According to r²SCAN+rVV10, Rb₂BrF [R3̄m] has a net magnetization of 0.00 μB/atom. At the r²SCAN level, CaGeF₆ [P3̄1c] shows a net magnetization of 0.00 μB/atom. At the HSE06 level, Li₇Lu₈AgO₁₆ [Cm] shows a net magnetization of 0.00 μB/atom. At the r²SCAN level, TlTiF₅ [Imma] shows a net magnetization of 0.00 μB/atom. Experimentally, Y2Ni17 (P63/mmc) has a saturation moment per atom of 0.259 μB. According to r²SCAN, Y₂Ni₁₇ [R3̄m] has a net magnetization of 0.47 μB/atom. According to r²SCAN, BaMn2As2 [I4/mmm] has a net magnetization of 0.00 μB/atom. At the r²SCAN level, LiLa₂NiO₅ [Cmcm] (remark: the magnetic order is undecided) shows a net magnetization of 0.11 μB/atom. At the optB86b-vdW level, PNH₂I₄ [P1] shows a net magnetization of 0.00 μB/atom. At the GGA-PBE level, TiNiP [Pnma] shows a net magnetization of 0.00 μB/atom. At the GGA-PBEsol level, Cs2Cr3ThO12 [R32] shows a net magnetization of 0.00 μB/atom. At the r²SCAN level, HfFeGe [P-62m] shows a net magnetization of 0.00 μB/atom. According to GGA-PBE, BaAg₂Sn₂ [I4/mmm] has a net magnetization of 0.00 μB/atom. At the r²SCAN level, K₂AlNbO₅ [P6̄m2] shows a net magnetization of 0.00 μB/atom. At the r²SCAN+rVV10 level, VMnNi₆ [Fm3̄m] shows a net magnetization of 0.62 μB/atom. At the r²SCAN level, LiBePO4 [I-4] shows a net magnetization of 0.00 μB/atom. According to r²SCAN+rVV10, ordered Ga₂Se₀.₅S₂.₅ [Pmm2] has a net magnetization of 0.00 μB/atom.